Computed values

1. the intermediate in the aqueous cleavage of the Al-As bond of Al(OH)2(H2O)-AsH2 (a cluster model of AlAs) by HCl, 3 further explicit waters, etchant at 1 mol/L, its parts already together, direct path with no adduct; at this point: with the bond whole and no new group other than water on the metal: B3LYP-D4/C-PCM Al–As_LG distance (LG: leaving group) 2.848 Å